| formula | symmetry | case | observed | method | remark | result |
|---|---|---|---|---|---|---|
| cubic Ta4CoRh | F-43m | - | - | MS-B86bl | not the ground state; doubtful | ΔHf 0.50 eV/atom |
| rhombohedral Ga3AlBP5 | R3m | - | - | GFN1-xTB (tight binding) | - | B0 80 GPa |
| tetragonal Pb4CdTe5 | I4/mmm | +2% equibiaxial strain in (001) | - | HSE | - | strain perpendicular to the (001) plane -0.372 % |
| tetragonal TiPtS4 | I4_1md | - | - | r²SCAN | - | ΔHf -0.74 eV/atom |
| tetragonal Pd2CuGa | P4/mmm | +1.6% equibiaxial strain in (001) | - | PET-OMat-S (machine-learned potential) | without LO-TO splitting | highest Γ-point phonon frequency 210 cm-1 |
| tetragonal Nb8V | I4/mmm | -2.4% strain applied along the [001] axis | - | GGA-PBEsol | - | volume 16.9 Å3/atom |
| monoclinic cobalt phosphoselenide (CoPSe) | P2_1/c | pressure: 6 GPa | CoPSe (pyrite type, high-pressure modification, Pa-3): density 6.29 g/cm³ (298 K, X-ray density) | HSE | - | lattice constant a 5.674 angstrom; cell parameter along the b axis 5.482 angstrom; unit-cell parameter c 5.630 angstrom; density ρ 6.626 g/cm^3; nearest-neighbor distance averaged over all atoms 2.223 angstrom; minimum first-shell coordination distance d_min of P 2.191 angstrom |
| Ir3Fe3Pd | Cmcm | at 3 GPa | - | GGA-PBEsol | - | volume 12.8 Å3/atom |
| rhombohedral CaReF6 | R-3 | -0.8% strain applied along the [0001] axis | - | SevenNet-0 (machine-learned potential) | doubtful | strain-induced change in total energy 0.073 meV/atom; σ (uniaxial, tension positive) -0.145 GPa |
| MgAsP | C222 | - | - | vdW-DF-cx | - | volume 23.2 Å3/atom |
| Ag2PbSiO4 | I-4 | - | - | LDA | - | calculated lowest direct bandgap 1.554 eV |
| Au5Al | P4/mmm | +1.6% biaxial strain in the (001) plane | - | r²SCAN | - | calculated band gap 0.00 eV |
| rhombohedral V2Ta3Nb2C7 | R3m | +0.8% strain applied along the [0001] axis | - | GGA-PBEsol | - | volume 10.4 Å3/atom |
| orthorhombic SrMg2Hg6 | Immm | +3.6% equibiaxial strain in (001) | - | GGA-PBEsol | doubtful | strain-induced change in total energy 8.503 meV/atom |
| cubic Cs3SO4H | P-43m | - | - | r2SCAN+rVV10 | - | volume 23.0 Å3/atom |
| orthorhombic ScIn2YN4 | Pmm2 | - | - | MACE-MPA-0 (machine-learned potential) | - | G_VRH 35.38 GPa; Hill-averaged Young's modulus 95.66 GPa; ν (Hill average) 0.352; longitudinal wave velocity of the polycrystalline aggregate 5.399 km/s; aggregate shear-wave velocity VS 2.582 km/s; Debye temperature from elastic constants 340.2 K |